Calculated properties

a-InGaZnO4 (cooling rate 3 K/ps), O atom (bonded to 1 Ga and 3 Zn; to 2 Ga and 2 Zn without the defect; 2.49 Å from the defect) at an O vacancy with one H 3.4 Å away (charge -1; as H on metal; the missing O was bonded to 2 Ga and 2 Zn; the metals nearest to the vacant site are Zn at 1.3 Å, Zn at 1.6 Å, Ga at 2.3 Å, In at 2.8 Å and Ga at 3.2 Å) by DFT-r2SCAN (remark: such values missed their lab check; a learned potential made the glass; it may ionize in a larger cell; metals trap two of the electrons, and in HSE06 such forms are almost never as stable as charge +1) → electric quadrupole coupling constant C_Q of the O-17 nucleus 3.39 MHz, asymmetry parameter η of the electric field gradient tensor 0.44
α-cristobalite SiO2(101) with 4.9 single silanols per nm², reaction O-Sc(C5H5)2* + H2O → O-Sc(C5H5)(OH)* + CpH (co-reactant's ligand exchange; following O-H* + ScCp3 → O-Sc(C5H5)2* + CpH; the grafted Sc is bonded to one O and one OH of the surface), 1.63 nm² cell by HSE06-D3(BJ)//r²SCAN+rVV10 (remark: not checked against measurements) → E(separated products) − E(separated reactants) 0.26 eV, overall reaction energy at the most favourable site found (isolated reactants → isolated products) -0.46 eV, reaction energy from isolated reactants to adsorbed products (before desorption) -0.47 eV, desorption energy E_des of the gaseous product 0.73 eV
thermal ALD of ruthenium on Ru(0001) with Ru(CO)5 as the precursor and 1,3-cyclohexadiene as the co-reactant, doses: 10 Pa for 2 s then 100 Pa for 10 s, with 5 s purges, chd: 1,3-cyclohexadiene by a mean-field microkinetic model on r²SCAN+rVV10//rev-vdW-DF2 (worse than guessing on published processes) (remark: this model missed its lab check; the model has no sink for the precursor's carbon, so any that stays limits growth; unlimited, CVD-like growth from an endless supply of gas) → net Ru gain per ALD cycle at a substrate temperature of 100 °C 0.16 atoms/nm²
amorphous oxide with a metal composition of In:Ga:Zn = 1:1:4, Zn atom (bonded to 4 O at 1.91 to 2.14 Å), defect-free, quenched sample 6 by LAK on r²SCAN geometries (remark: such values missed their lab check; a learned potential made the glass) → C_Q (e²qQ/h) of ⁶⁷Zn -22.0 MHz
one gallium atom on free-standing graphene with a six-atom hole (one ring) whose 6 rim atoms each carry one hydrogen atom, at the transition state for passing through by r²SCAN+rVV10 → minimum Ga–H separation 2.04 Å
reaction Ti(N(CH3)2)2Cl2* → Ti(N(CH3)2)Cl2* + N(CH3)2* on Al-terminated Al3Ti(110) precovered with 2.9 N(CH3)2 per nm², 1.4 nm² cell by harmonic transition-state theory on RPBE//rev-vdW-DF2 (remark: the layer rearranges into a higher form than its reference, and a lower one may exist; may be too fast, as any rise to the separated fragments isn't counted) → decadic logarithm of the reactive sticking coefficient at 300 °C in the absence of blocking by the layer -40.1
unpassivated germanium (100) in the p(2×2) tilted-dimer structure, surface Ge atom (bonded to 4 Ge, and to Zr of the adsorbate; 1.7 Å below the adsorbate-free surface's top heavy atom) beside the adsorbed product of the step ZrCl4 → ZrCl3* + Cl*, coverage 0.78 per nm² by HSE06 ΔSCF on r²SCAN+rVV10 geometries (remark: its lab check passed, but had no case like this; a 3p hole stands in for the 3d one; the product may have lower forms) → BE(Ge 3d5/2) relative to E_vac of the surface prior to adsorption (single-line experimental calibration) 33.59 eV, Ge 3d5/2 CLS relative to the substrate component -0.23 eV
interstitial P atom beneath the Nb(110) surface, 1.6 P atoms/nm², most stable site 2.15 to 4.3 Å deep by rev-vdW-DF2 → h_P above the clean-surface top atomic plane -3.32 Å, nearest P–Nb separation 2.28 Å, net Bader charge of P -1.41 e